[r2SCAN meta-GGA] Mg2ZrGa (space group P4/mmm): bulk modulus B_0 = 76 GPa
[r2SCAN meta-GGA] Ca2InO6Ta (space group C2/m, monoclinic): bulk modulus B_0 = 168 GPa